| Crystal | Space group | Method | Remark | Volume [Å³ per atom] |
|---|---|---|---|---|
| LaCoAs | I41md | r2SCAN+rVV10 | doubtful: a missing or small moment may come from starting with too little spin, or none | 20.1 |
| Ge₆SnSi₃C₆ | Pm, no. 6 | DFT (PBEsol) | - | 14.0 |